First-principles data

Task: estimate the r²SCAN+rVV10 result for Cs₃Sb₂Cl₉ (space group R3m, rhombohedral).
Answer: formation enthalpy -1.71 eV/atom

Q: What does r²SCAN+rVV10 give for ZrSnTe (space group P4/nmm, tetragonal)?
A: The formation enthalpy is -0.83 eV/atom.

Task: estimate the r²SCAN+rVV10 result for BaLaYMgPo₅ (space group Cmc2₁, orthorhombic).
Answer: formation enthalpy -1.40 eV/atom

Task: estimate the r2SCAN result for Tb₂Rh₃Si₅ (space group C2/c, monoclinic).
Answer: formation enthalpy -1.04 eV/atom